Calculated properties

Task: estimate the B2GP-PLYP-D3(BJ)//ωB97X-D3(BJ) result for the gas-phase dissociation Ti(CH2Ph)Cl3 → TiCl3 + CH2Ph (remark: not checked against measurements; spin-contaminated).
Answer: bond dissociation energy at 0 K 2.21 eV

Task: estimate the harmonic transition-state theory on rev-vdW-DF2 result for HfHCl$_2$* dissociation to HfCl$_2$* + H* on the HfN(100) surface exposing both Hf and N (remark: this method missed its lab check on barriers).
Answer: log10 of the forward rate constant in s⁻¹ (200 °C) 5.3, log10 of the forward rate constant in s⁻¹ (300 °C) 6.7, log10 of the forward rate constant in s⁻¹ (400 °C) 7.7 and log10 of the backward rate constant in s⁻¹ (300 °C, per site at unit coverages) 9.4

Task: estimate the optB88-vdW//rev-vdW-DF2 result for atomic F adsorbed on Si-terminated tetragonal WSi2(112) precovered with 16.9 Si per nm² (1.24 nm² cell) (remark: the same calculation in rev-vdW-DF2 missed its lab check on clean surfaces; the surface itself rearranges; the layer rearranges into a lower form than its reference; the layer has a lower arrangement that the search missed).
Answer: adsorption energy (negative if bound) -5.67 eV

Task: estimate the LAK on r2SCAN geometries result for an In atom (with a share of the trapped electrons; neighbours O at 2.09, 2.14 and 2.19 Å; nearest metal Ga at 3.04 Å; 4.76 Å from the defect) at an O vacancy holding one H (charge -1; as H on metal; the missing O was bonded to 1 In and 2 Zn; nearest metals Zn at 1.8 Å, Zn at 2.0 Å, In at 2.1 Å, In at 3.3 Å and Ga at 3.4 Å) in amorphous In-Ga-Zn-O (In:Ga:Zn = 3:1:2) (remark: such values missed their lab check, which had only other elements; a learned potential made the glass; it may ionize in a larger cell; metals trap two of the electrons, and in HSE06 such forms are almost never as stable as charge +1).
Answer: quadrupole coupling C_Q of ¹¹⁵In -287 MHz and field-gradient asymmetry η 0.53

Task: estimate the PW6B95-D3(BJ)//ωB97X-D3(BJ) result for the vapor-phase oxidative addition (OA) step IrCl₃ + N₂H₄ → Ir(NH₂)₂Cl₃ (remark: the same calculation in ωB97M-V missed its lab check on transition metals' reaction enthalpies; strong spin-orbit coupling is left out).
Answer: reaction enthalpy at 298 K -271.8 kJ/mol

Task: estimate the r2SCAN on r2SCAN+rVV10 geometries result for an O atom (in C5MoO5; bonded to C; one of 5 alike) of reacted Mo(CO)6 (split into C5MoO5 (on Ge and Si) and CO (on Si)) on adsorbate-free (100) surface of Si$_{0.5}$Ge$_{0.5}$ with p(2×2)-ordered tilted dimers (surface concentration Γ = 0.82 nm⁻²) (remark: one random arrangement of the alloy; other products may be lower).
Answer: Bader charge of O (ground state) -1.17 e and range of the initial-state O 1s shifts over the like atoms (highest less lowest) 0.22 eV

Q: What does r2SCAN meta-GGA give for an O atom (bonded to 2 In and 1 Ga; 3.74 Å from the defect) at an O vacancy holding one H (charge -1; as H on metal; the missing O was bonded to 3 In and 1 Ga; nearest metals In at 1.9 Å, In at 2.0 Å, Ga at 2.1 Å, In at 2.7 Å and Ga at 3.7 Å) in In-Ga-O in the amorphous phase (In:Ga at. ratio 3:1) (remark: such values missed their lab check; a learned potential made the glass; it may ionize in a larger cell; metals trap two of the electrons, and in HSE06 such forms are almost never as stable as charge +1; the sign means little, as η is near 1)?
A: The quadrupole coupling C_Q of ¹⁷O is -3.44 MHz and the field-gradient asymmetry η is 0.99.

Q: What does r2SCAN+rVV10 give for an N atom (bonded to 2 C and Sn) of intact adsorbed Sn(NMe2)4 on clean MgO(100) (surface concentration Γ = 0.71 nm⁻²)?
A: The bond length N-C is 1.44 Å, the bond length N-Sn is 2.11 Å and the height above the adsorbate-free surface's top heavy atom is 4.7 Å.